[DFT (r2SCAN)] Si₃C₂Sn [P3m1], +2.4% biaxial strain in the (0001) plane: density of states within about 0.2 eV of the Fermi level = 0.035 states/eV per atom, energy relative to the unstrained cell = 13.92 meV/atom, mean in-plane stress, positive in tension = 5.704 GPa
[DFT (PBEsol)] Sn₃Si₅ [Cm]: density of states within about 0.2 eV of the Fermi level = 0.148 states/eV per atom